otherwise H-covered Si(001)-2×1, reaction PH3(g) → PH2* + H* (dissociative adsorption) at the two atoms of one dimer (bare Ge and bare Ge), 2.36 nm² cell by transition-state theory on rev-vdW-DF2//r2SCAN+rVV10 (remark: r2SCAN+rVV10 missed its lab check on barriers) => log10[k(800 °C)/s⁻¹], starting from the adsorbed state 8.9, log10[k(1000 °C)/s⁻¹], starting from the adsorbed state 9.5
Si(111):H with one H per top Si, etch step (*Si)GeBr3 → *SiBr + GeBr2(g) (GeBr2 leaving), 1.15 nm² cell by transition-state theory on HSE06-D3(BJ)//r2SCAN+rVV10 with a ωB97M-V cluster correction (remark: r2SCAN+rVV10 missed its lab check on barriers) => lg(k/s⁻¹) for passage over the barrier at 25 °C -7.1, lg(k/s⁻¹) for passage over the barrier at 250 °C 1.5, lg(k/s⁻¹) for passage over the barrier at 600 °C 6.0